{"formula": "dissociative attachment process e + CoHCl2 → Cl + CoHCl⁻ in the gas phase", "xc": "ωB97M-V//ωB97X-D3(BJ)", "remark": "not checked against measurements", "thermodynamic threshold (T = 0 K) [eV]": 0.55}
{"formula": "amorphous SiC:H dielectric whose H atomic fraction is 42% (represented by Si40C44H60)", "case": "reaction Si-Si + HCl → Si-Cl + H-Si of one molecule with one Si-Si bond, single representative site, bond length 2.4 Å, nearest neighbors 1 H, 1 C and 2 Si for the attacked Si and 3 C and 1 Si for the leaving Si, whose other bonds lie at 89°, 111° and 119° to the breaking bond", "xc": "rev-vdW-DF2 on r²SCAN+rVV10 geometries", "remark": "the same calculation in r2SCAN+rVV10 missed its lab check on reaction energies; the glass is a bond-switching model", "ΔE_r with respect to the isolated gas molecule and the empty glass host (exothermic if < 0) [eV]": 0.70}
{"formula": "Si(111), with one H on each top Si atom", "case": "band of the Si-H stretch of SiH bonded to three Si (the lower in wavenumber of 2 such; one mode per cell) at the reacting site after the step Si-H* + SiMe3(NMe2) → Si-SiMe3* + HNMe2, 1.2 nm² cell", "xc": "r²SCAN+rVV10", "remark": "not checked against measurements; this method's intensities are noisy on Si and Ge, and weak ones by twofold or more; the product may have lower forms", "infrared band strength per cell for out-of-plane polarisation [km/mol]": 14}
{"formula": "amorphous Al2O3 with 7.2×10¹⁴ OH/cm²", "case": "reaction O-H* + MoO2Cl2 → O-MoO2Cl* + HCl at a full inhibitor layer of 1,2-ethanedithiol (bound by ethanedithiol + OH* → C2H5S2* + H2O; 2.7 per nm²), less one molecule per cell,, A = 1.11 nm² per cell", "xc": "ωB97M-V//r²SCAN+rVV10", "remark": "not checked against measurements; one patch of a glass that a learned potential made; the slab has a lower form", "transition-state level, with the zero of energy at the separated reactants [eV]": -0.23, "activation energy from the adsorbed state [eV]": 1.18, "reaction energy from the separated reactants to the adsorbed products [eV]": -0.89, "overall reaction energy, separated reactants to separated products [eV]": -0.42}
{"formula": "the gas-phase protolysis Ir(MeCp)(chd) + HI → Ir(chd)I + MeCpH", "case": "MeCpH: 1-methylcyclopentadiene, chd: 1,3-cyclohexadiene", "xc": "PW6B95-D3(BJ)//ωB97X-D3(BJ)", "remark": "the same calculation in ωB97M-V missed its lab check on transition metals' reaction enthalpies", "ΔH of reaction at 298 K [kJ/mol]": 76.9}
{"formula": "wurtzite GaN with Sc on 25% of the cation sites", "case": "(0001) film at 0% biaxial strain, one quasi-random Ga36Sc12N48 cell, single domain", "xc": "r²SCAN+rVV10", "remark": "not checked against measurements", "elastic constant C11 [GPa]": 302, "elastic constant C12 [GPa]": 143, "elastic constant C13 [GPa]": 121, "elastic constant C33 [GPa]": 269, "elastic constant C44 [GPa]": 81}
{"formula": "SiHBr3(ads) → SiHBr2(ads) + Br(ads) on Si-terminated Mo3Si(110)", "xc": "optB88-vdW//rev-vdW-DF2", "remark": "the same calculation in rev-vdW-DF2 missed its lab check; it probably has a faster way to split; DFT didn't follow the whole path", "forward activation barrier from the adsorbed reactant [eV]": 0.00, "energy of the activated complex relative to the reactant in the gas phase [eV]": -0.66}
{"formula": "amorphous HfO2 with 6.7×10¹⁴ OH/cm²", "case": "reaction O-H* + HfCp(NMe2)3 → O-Hf(C5H5)(NMe2)2* + HNMe2 (HfCp(NMe2)3 = (cyclopentadienyl)tris(dimethylamido)hafnium) at a full inhibitor layer of ethanethiol (bound by EtSH + OH* → C2H5S* + H2O; 3.3 per nm²), less one molecule per cell,, A = 1.19 nm² per cell", "xc": "r²SCAN+rVV10", "remark": "not checked against measurements; a lower path may exist; one patch of a glass that a learned potential made", "transition-state level, with the zero of energy at the separated reactants [eV]": 0.17, "activation energy from the adsorbed state [eV]": 1.39, "ΔE_TS = E_TS(with inhibitor) − E_TS(without inhibitor), best site on each surface [eV]": 1.90}
{"formula": "amorphous Si3N4 film surface with NH2 and NH site densities of 4.3 and 4.3 nm⁻², respectively", "case": "reaction N-H* + MoCl5 → N-MoCl4* + HCl at a full inhibitor layer of CF3C2H4SH (bound by CF3C2H4SH + NH2* → C3H4SF3* + NH3; 3.4 per nm²), less one molecule per cell,, 10 Pa gas pressure, 1.16 nm² cell", "xc": "transition-state theory on rev-vdW-DF2//r²SCAN+rVV10", "remark": "not checked against measurements; from a constrained structure, not a true saddle; its edge-sharing tetrahedra may be unusually reactive; one patch of a glass that a learned potential made; the reference layer relaxed to a lower form; the slab has a lower form; with estimated vibrations", "log10 of the net turnover frequency in s⁻¹ at 250 °C, neglecting competing reactions": -2.2, "log10 of the net turnover frequency in s⁻¹ at 400 °C, neglecting competing reactions": -2.2, "log10 of the net turnover frequency in s⁻¹ at 550 °C, neglecting competing reactions": -2.1}
{"formula": "InGaZnO4", "sg": "P2/m", "case": "W on Ga's site, with its cations ordered, in its lowest form at each charge", "xc": "HSE06", "remark": "the supercell may bias an open shell's anisotropy; a charge isn't stable at this strain; not checked against measurements", "ε(+2/+1) − E_VBM at ΔV/V = +1.5% (hydrostatic) [eV]": 3.029, "ε(+2/+1) − E_VBM at +2% biaxial (001) strain [eV]": 2.940}
{"formula": "stack of h-BN on monolayer MoS2", "case": "at interface 2", "xc": "r²SCAN+rVV10", "remark": "the same calculation in HSE06 missed its lab check", "valence band offset (VBM of monolayer MoS2 less that of h-BN) [eV]": 0.11, "conduction band offset (CBM of h-BN less that of monolayer MoS2) [eV]": 2.89}
{"formula": "isolated neutral Nb–Mo atom pair", "case": "most stable electronic state found, E = 0 for the dissociated atoms", "xc": "scalar-relativistic r²SCAN", "remark": "not checked against measurements", "pair interaction energy at an interatomic distance of 0.7 Å [eV]": 841.6, "pair interaction energy at an interatomic distance of 0.8 Å [eV]": 509.4, "pair interaction energy at an interatomic distance of 0.9 Å [eV]": 303.5, "pair interaction energy at an interatomic distance of 1 Å [eV]": 179.6, "pair interaction energy at an interatomic distance of 1.1 Å [eV]": 106.0, "pair interaction energy at an interatomic distance of 1.2 Å [eV]": 61.73}
{"formula": "Li1 Ni2 Si1", "sg": "#225", "case": "relaxed using the r2SCAN functional", "xc": "PBEsol + Boltzmann transport with a constant relaxation time", "remark": "the same calculation in r2SCAN missed its lab check on Hall coefficients for a constant mean free path", "low-field ordinary Hall constant at 295 K (positive if hole-like) [×10⁻¹⁰ m³/C]": 0.400}
{"formula": "adsorbate-free Mo (110) facet", "case": "P atom (bonded to 4 Mo of the surface) of reacted PH3 (split into P (on Mo) and 3 × H (on Mo)), surface coverage 0.89 nm⁻²", "xc": "r²SCAN+rVV10", "remark": "other products may be lower", "length of the shortest bond from phosphorus to surface molybdenum [angstrom]": 2.37, "largest P(adsorbate)–Mo(surface) bond distance [angstrom]": 2.74, "height h above the top non-H atom of the adsorbate-free slab [angstrom]": 1.7}
{"formula": "α-cristobalite SiO2(101) slab terminated by 4.9 single Si–OH groups per nm² of surface", "case": "etch step (*O)3Si(OH) + H2O(g) → (*O)2Si(OH)2 + *OH (H2O breaking the Si-O back bond, with a neighbouring group of the surface as the proton's relay), simulation cell of 1.63 nm²", "xc": "r²SCAN+rVV10", "remark": "charges from the smooth valence density", "Bader charge of the reacting Si atom at the transition state [e]": 3.25}
{"formula": "TiO2 in the rutile structure", "case": "(111) film clamped to the lattice of MoO2, space group C2/c, the ideal rutile cell's axes a ≤ b, single domain at 0 K and fixed strain", "xc": "LDA", "remark": "the same calculation in r2SCAN+rVV10 missed its lab check; undoped rutile TiO2 comes out much too soft", "static relative permittivity ε_r (lowest principal value)": 50.3, "intermediate principal static dielectric constant": 77.1, "max. principal static k-value": 149}
{"formula": "amorphous In-Ga oxide (In:Ga = 1:5)", "case": "Ga atom (bonded to 4 O and 1 H; to 5 O without the defect; 1.89 Å from the defect) at an O vacancy holding one H (charge -1; as H on metal; the missing O was bonded to 3 Ga; nearest metals Ga at 1.6 Å, In at 1.8 Å, Ga at 2.1 Å, Ga at 3.1 Å and Ga at 3.4 Å)", "xc": "HSE06 on r²SCAN geometries", "remark": "such values missed their lab check; a learned potential made the glass; metals trap two of the electrons, and in HSE06 such forms are almost never as stable as charge +1", "⁷¹Ga QCC (C_Q) [MHz]": -28.4}
{"formula": "amorphous phase of In-Ga-Zn-O with 2:1:1 cation stoichiometry", "case": "In atom (bonded to 5 O at 2.08 to 2.25 Å), no defects, quench #6", "xc": "HSE06 on r²SCAN geometries", "remark": "such values missed their lab check, which had only other elements; a learned potential made the glass", "¹¹⁵In quadrupolar coupling constant C_Q [MHz]": -177}
{"formula": "amorphous phase of In-Ga-Zn-O with 3:1:1 cation stoichiometry", "case": "O atom (bonded to 2 In and 1 Ga; 2.95 Å from the defect) at an O vacancy (charge 0; the missing O was bonded to 3 In and 1 Ga; nearest metals In at 2.1 Å, In at 2.1 Å, Ga at 2.2 Å, In at 2.4 Å and In at 2.6 Å)", "xc": "LAK on r²SCAN geometries", "remark": "such values missed their lab check; a learned potential made the glass; it may ionize in a larger cell", "¹⁷O NMR quadrupolar coupling parameter C_Q [MHz]": 3.76}
{"formula": "zinc-blende GaAs", "sg": "F-43m", "case": "Ga on As's site, charge -2, atom: As with 4 Ga at 2.43 to 2.49 Å, 4.0 Å from the defect", "xc": "r²SCAN ΔSCF", "remark": "such values missed their lab check; one k-point can split like atoms by about 0.3 eV", "E_B(As 3d) − E_B(As 3d, perfect crystal) [eV]": -0.56, "As 3d BE shift due to initial-state effects, relative to the perfect lattice [eV]": -0.54, "final-state contribution to the As 3d core-level shift relative to the perfect crystal [eV]": -0.02}
{"formula": "bare TiN(100)", "case": "reaction SiH4 → SiH3* + H* (dissociative adsorption), 1.16 nm² cell", "xc": "r²SCAN+rVV10", "remark": "its electronic state is in doubt", "d(Si–H) at the TS (bond cleaved) [angstrom]": 3.18, "lower limit of the transition-state imaginary frequency [cm^-1]": 335}
{"formula": "H-covered Si(001)-2×1", "case": "reaction Si3H8(g) + H* → Si2H5* + SiH4(g) (exchange with a surface group; the molecule's Si atom gives one of its own H atoms to the leaving group, and takes the surface's) at a surface Ge atom next to Si, 2.36 nm² cell", "xc": "transition-state theory on r²SCAN+rVV10", "remark": "not checked against measurements", "log10[k(800 °C)/s⁻¹], starting from the adsorbed state": 4.6, "log10[k(1000 °C)/s⁻¹], starting from the adsorbed state": 5.9}
{"formula": "gaseous SnO(OH)", "case": "name: hydroxooxotin", "xc": "ωB97X-D3(BJ)", "distance from the Sn centre to the nearest ligand O atom [angstrom]": 1.969, "largest Sn–O separation between centre and ligand [angstrom]": 2.003, "bond angle ∠(O–Sn–O) [degrees]": 94}
{"formula": "fourth transition state in the aqueous cleavage of the Si-N bond of Si(NH2)2F-NHSiH3 (a cluster model of silicon nitride) by acid hydrolysis with H3O⁺", "case": "3 further explicit waters, etchant at 1 mol/L, associative path; at this point: Si-O forms", "xc": "ωB97M-V/SMD//B3LYP-D4", "Wiberg bond order between the central Si and the leaving N": 0.76, "partial charge on the central Si from IAO population analysis [e]": 1.86, "IAO charge on the leaving N [e]": -1.21, "Wiberg bond order of the Si–O bond being formed": 0.06}